DFT results

When the reaction Ru(acac)2(CO)2 → C12H13O6Ru* + H* (by C-H scission; Ru(acac)2(CO)2 = bis(acetylacetonato)dicarbonylruthenium) on bare W(110) (1.48 nm² cell, gas at 10 Pa) is calculated with transition-state theory on rev-vdW-DF2//r2SCAN+rVV10 (remark: this method missed its lab check on sticking probabilities; a lower path may exist; assumes that the H is carried off; crowded by its periodic images; the adsorbed molecule has a nearly broken bond), the log10 of the site-normalised net rate (s⁻¹) at 150 °C, parallel reactions not considered is -4.7, the log10 of the site-normalised net rate (s⁻¹) at 250 °C, parallel reactions not considered is -1.2, the log10 of the site-normalised net rate (s⁻¹) at 350 °C, parallel reactions not considered is 1.1 and the log10 of the site-normalised net rate (s⁻¹) at 450 °C, parallel reactions not considered is 2.8. When the reaction [C4H9O3P]H* + MoO2Cl2 → [C4H9O3P]MoOCl2(OH)* at a full inhibitor layer of butylphosphonic acid (bound by BuPO3H2 + OH* → PC4H10O3* + H2O; 5.4 per nm²) on amorphous Al2O3 with 7.2×10¹⁴ OH/cm² (A = 1.11 nm², P = 10 Pa) is calculated with transition-state theory on HSE06-D3(BJ)//r2SCAN+rVV10 (remark: not checked against measurements; an unconfirmed saddle; one patch of a glass that a learned potential made; the product can fall back, so it assumes a further step that takes 1 s; the reference layer relaxed to a lower form; the slab has a lower form; with estimated vibrations), the log10 of the site-normalised net rate (s⁻¹) at 250 °C, parallel reactions not considered is -14.0, the log10 of the site-normalised net rate (s⁻¹) at 400 °C, parallel reactions not considered is -13.9 and the log10 of the site-normalised net rate (s⁻¹) at 550 °C, parallel reactions not considered is -13.8. When the reaction MoOCl3* + H2 → MoHOCl2* + HCl on amorphous SiO2 (4.1 OH per nm²) that has undergone O-H* + MoOCl4 → O-MoOCl3* + HCl (A = 1.45 nm², P = 10 Pa) is calculated with transition-state theory on r2SCAN+rVV10 (remark: not checked against measurements; one patch of a glass that a learned potential made; the slab has a lower form), the log10 of the site-normalised net rate (s⁻¹) at 150 °C, parallel reactions not considered is -12.7, the log10 of the site-normalised net rate (s⁻¹) at 250 °C, parallel reactions not considered is -9.8, the log10 of the site-normalised net rate (s⁻¹) at 350 °C, parallel reactions not considered is -7.8 and the log10 of the site-normalised net rate (s⁻¹) at 450 °C, parallel reactions not considered is -6.3. We ran transition-state theory on optB88-vdW//r2SCAN+rVV10 on the reaction RuO4 → RuO3* + O* at a full inhibitor layer of thiophene (bound by thiophene → C4H4S*; 2.5 per nm²), less one molecule per cell, on bare Ru(0001) (1.57 nm² cell, gas at 10 Pa) (remark: not checked against measurements; an unconfirmed saddle; other bonds change too; with estimated vibrations) and found that its log10 of the site-normalised net rate (s⁻¹) at 150 °C, parallel reactions not considered is 4.3, its log10 of the site-normalised net rate (s⁻¹) at 250 °C, parallel reactions not considered is 4.2 and its log10 of the site-normalised net rate (s⁻¹) at 350 °C, parallel reactions not considered is 4.2. We ran transition-state theory on ωB97M-V//r2SCAN+rVV10 on the reaction C6H6N* + H* → aniline at a full inhibitor layer of aniline (bound by aniline + OH* → C6H6N* + H2O; 4.2 per nm²) on amorphous HfO2 with 6.7×10¹⁴ OH/cm² (1.19 nm² supercell) (remark: r2SCAN+rVV10 missed its lab check on layers' densities and losses; a higher saddle may lie on the way; an unconfirmed saddle; one patch of a glass that a learned potential made; other bonds change too; the loss may only thin the layer; with estimated vibrations) and found that its log10 of the site-normalised net rate (s⁻¹) at 150 °C, parallel reactions not considered is 0.3, its log10 of the site-normalised net rate (s⁻¹) at 250 °C, parallel reactions not considered is 3.7, its log10 of the site-normalised net rate (s⁻¹) at 350 °C, parallel reactions not considered is 6.0 and its log10 of the site-normalised net rate (s⁻¹) at 450 °C, parallel reactions not considered is 7.6. We ran transition-state theory on ωB97M-V//r2SCAN+rVV10 on the reaction N-H* + Ru(dmpd)2 → N-Ru(dmpd)* + Hdmpd (Ru(dmpd)2 = bis(2,4-dimethylpentadienyl)ruthenium) at a full inhibitor layer of acetylacetone (enol) (bound by Hacac + NH2* → C5H7O2* + NH3; 3.4 per nm²) on a-Si3N4 slab terminated by NH2 (4.3 nm⁻²) and NH (4.3 nm⁻²) (A = 1.16 nm², P = 10 Pa) (remark: not checked against measurements; from a constrained structure, not a true saddle; its edge-sharing tetrahedra may be unusually reactive; one patch of a glass that a learned potential made; the final products' energy is unknown; the slab has a lower form; with estimated vibrations) and found that its log10 of the site-normalised net rate (s⁻¹) at 150 °C, parallel reactions not considered is -112.8, its log10 of the site-normalised net rate (s⁻¹) at 250 °C, parallel reactions not considered is -91.7 and its log10 of the site-normalised net rate (s⁻¹) at 350 °C, parallel reactions not considered is -77.3. When the reaction [C2H4]H* + RuO4 → [C2H4]ORuO2(OH)* at a full inhibitor layer of iodoethane (bound by EtI → C2H5* + I*; 2.7 per nm²) on bare Cu(111) surface (A = 1.48 nm², P = 10 Pa) is calculated with transition-state theory on r2SCAN+rVV10 (remark: not checked against measurements; an upper limit; with estimated vibrations), the log10 of the site-normalised net rate (s⁻¹) at 150 °C, parallel reactions not considered is 4.3, the log10 of the site-normalised net rate (s⁻¹) at 250 °C, parallel reactions not considered is 4.3 and the log10 of the site-normalised net rate (s⁻¹) at 350 °C, parallel reactions not considered is 4.2.